DFT results

LaBO3 [R3m]
functional: DFT-r2SCAN
me*: 2.70 m0

gadolinium lutetium sulfide GdLu3S6 [P21/m]
functional: DFT-r2SCAN
convex hull distance ΔE_hull: 3 meV atom⁻¹
E_coh: 5.81 eV atom⁻¹
density ρ: 6.54 g/cm3

Ca-Pd-Pt-Ga compound Ca2Pd3PtGa4 [P-4m2]
functional: DFT-r2SCAN
remark: metallic, and in good metals electrons carry most of the heat
B/G: 4.35
longitudinal sound velocity: 4.05 km s⁻¹
transverse wave speed cT: 1.70 km s⁻¹
Debye-averaged speed of sound: 1.92 km s⁻¹
T_Debye: 216 K
minimum lattice thermal conductivity: 0.59 W m-1 K-1

lanthanum cobalt rhodium boride LaCoRh2B [P4/mmm]
functional: DFT-r2SCAN
shortest Co–B bond length: 2.04 angstrom
shortest Rh–B bond length: 2.14 angstrom
shortest La–Rh bond length: 2.95 angstrom